Computed values

When Zr2In (P6_3/mmc) is calculated with DFT (PBEsol), the bulk resistivity at room temperature is 57.7 μΩ-cm.
When ScTa2Al4 (I4/mmm) is calculated with r2SCAN meta-GGA, the phonon-induced electrical resistivity parallel to the basal plane at 300 K is 21.01 μΩ-cm, the c-axis electron-phonon resistivity at 300 K is 18.01 μΩ-cm, the EPC constant λ is 0.267 and the average distance an electron travels between collisions at 300 K is 9.768 nm.
When In2Ga3NAs4 (R3m) (+3% biaxial strain in the (0001) plane) is calculated with SOGGA, the lowest zone-center optical phonon frequency (negative if imaginary) is 33.18 cm^-1.
When Hf2ZrSSe5 (Cm) is calculated with r²SCAN+D3(BJ), the mean interatomic distance between hafnium and its 6 nearest neighbouring atoms is 2.646 angstrom.
When O1-nickel(IV) oxide (P-3m1) (+1.5% shear strain between [11-20] and [0001]) is calculated with MACE-MPA-0+D3(BJ) (machine-learned potential) (remark: doubtful: it relaxed to a cell whose proportions differ from the given one's by over 8%), the lowest zone-center optical phonon frequency (negative if imaginary) is 435.3 cm^-1.
When K2HfTeO6 (Fm-3m) (+1.2% uniaxial strain along [001]) is calculated with r²SCAN-L, the mean atomic volume is 13.0 Å³ per atom.
When Ti2Ag (I4/mmm) (-1.5% uniaxial strain along [001]) is calculated with HSE06 hybrid DFT, the electronic DOS in a window of about ±0.2 eV centered on the Fermi energy is 0.357 states/eV per atom, the average Fermi velocity is 5.437 10⁵ m/s, the strain-induced change in total energy is 0.563 meV per atom and the uniaxial stress (tension positive) is -0.642 GPa.
Experimentally, unstrained LiInSe2 (orthorhombic, Pna21) has a band gap of 2.86 eV (direct). We ran CAM-B3LYP+SOC on LiInSe2 (I-42d) (on the lattice of LiGaSe2) and found that its calculated band gap is 5.23 eV.
When BaHfN2 (P4/nmm) is calculated with PET-OMat-S (machine-learned potential), the mean atomic volume is 18.2 Å³ per atom.
When Mg2Zn3S3Te2 (R3m) (+1% uniaxial strain along [1-100]) is calculated with HSE06 hybrid DFT, the mean atomic volume is 24.7 Å³ per atom.
When Mg2ZnC3N6 (C2/m) (at 16 GPa) is calculated with HSEsol, the calculated band gap is 4.59 eV.
We ran HISS on Hf6PtAl2 (P-62m) (-3% biaxial strain in the (11-20) plane) and found that its electronic DOS in a window of about ±0.2 eV centered on the Fermi energy is 0.499 states/eV per atom, its strain-induced change in total energy is 28.74 meV per atom and its average in-plane normal stress (+ tensile, − compressive) is -8.001 GPa.